DFT results

According to DSH, Sc$_{5}$Ga$_{3}$N$_{8}$ (#10) has a calculated band gap of 2.35 eV.
At the LDA level, GaB$_{3}$N$_{3}$As (#156) shows a calculated band gap of 0.00 eV.
At the PET-MAD-S 1.6 (machine-learned potential) level, IrSnTe4 (C2) shows a transverse speed of sound in a polycrystal of 1.411 km/s and an elastic Debye temperature of 154.4 K.
At the rev-vdW-DF2 level, PtNO$_{2}$F$_{6}$ (#65) shows a volume of 12.9 Å³ per atom.
At the r2SCAN level, Ti$_{2}$Pd$_{2}$GaSb (#31) shows an energy relative to the I-42d order of 4.101 meV/atom.
According to PBEsol, HfVMo2N4 (P3m1) (+0.5% biaxial strain in the (0001) plane) (remark: doubtful: the average over energy may be far from the value at the Fermi level itself, and can even change the other way) has a density of states within about 0.2 eV of the Fermi level of 0.450 states/eV per atom.
According to GW (G0W0@HSE06), Pb$_{2}$SrCaS$_{4}$ (#10) has a calculated smallest direct gap of 2.710 eV.
At the HSE06+D3 level, AlSeCl (#59) shows a volume of 22.0 Å³ per atom.
At the r2SCAN+D3(BJ) level, Mo$_{3}$S$_{2}$Se$_{4}$ (#8) (+2.25% biaxial strain in the (001) plane, other dimensions held) shows an energy relative to the unstrained cell of 7.437 meV/atom and a mean in-plane stress, positive in tension of 2.726 GPa.
At the r2SCAN level, BaCr$_{3}$O$_{4}$ (#65) (remark: not the ground state) shows a net magnetic moment of 1.49 μB per atom.
At the SevenNet-l3i5 (machine-learned potential) level, LaSiNbO6 (P-31c) (remark: without LO-TO splitting) shows a highest zone-center phonon frequency of 730 cm⁻¹.
At the r2SCAN level, Ca$_{2}$CrP$_{3}$ (#2) shows a volume of 20.5 Å³ per atom.